Task: estimate the HSE06 on r2SCAN geometries result for a Ga atom (bonded to 4 O at 1.80 to 1.89 Å) in amorphous Ga2O3 (defect-free, quenched sample 4) (remark: such values missed their lab check; a learned potential made the glass).
Answer: nuclear quadrupole coupling constant C_Q of ⁷¹Ga -11.8 MHz

Task: estimate the r2SCAN with semicore states result for a Ga atom (bonded to 4 O at 1.83 to 1.86 Å) (the lower in coupling of 2 such) in a-InGaZnO4 (low density, 4.75 g/cc) (defect-free, melt-quenched sample 8) (remark: such values missed their lab check; a learned potential made the glass).
Answer: nuclear quadrupole coupling constant C_Q of ⁷¹Ga -18.5 MHz

Task: estimate the HSE06 on r2SCAN geometries result for a Ga atom (bonded to 4 O; to 5 O without the defect; 2.19 Å from the defect) at an O vacancy holding two H (charge +2; as one H on metal and a hydroxyl; the missing O was bonded to 2 In and 2 Ga; nearest metals Ga at 1.8 Å, Ga at 2.2 Å, In at 2.4 Å, In at 2.5 Å and Zn at 3.5 Å) in amorphous oxide with a metal composition of In:Ga:Zn = 4:2:3 (remark: such values missed their lab check; a learned potential made the glass).
Answer: nuclear quadrupole coupling constant C_Q of ⁷¹Ga 26.2 MHz

Q: What does r2SCAN give for a Ga atom (bonded to 4 O; 3.32 Å from the defect) at an O vacancy (charge 0; the missing O was bonded to 2 Ga and 2 Zn; nearest metals Ga at 1.5 Å, Ga at 1.7 Å, Zn at 2.5 Å, Zn at 2.6 Å and Ga at 3.3 Å) in amorphous Ga-Zn oxide (Ga:Zn = 5:1) (remark: such values missed their lab check; a learned potential made the glass)?
A: The nuclear quadrupole coupling constant C_Q of ⁷¹Ga is 19.6 MHz and the EFG asymmetry parameter η is 0.21.